* BaCaPd2O5 (space group Aem2): r2SCAN V/N 14 Å3/atom
* tetragonal K4MoO4 (space group P-421c, No. 114): r2SCAN V/N 18 Å3/atom
* rhombohedral Cr2SnO5 (space group R-3m, No. 166): r²SCAN+U+rVV10 magnetization M 0.0 μB/atom
* triclinic HoCCl6 (space group P-1, No. 2): r²SCAN+rVV10 theoretical density 3.04 g cm⁻³, signed distance to the hull of all other phases (positive above) 14 meV atom⁻¹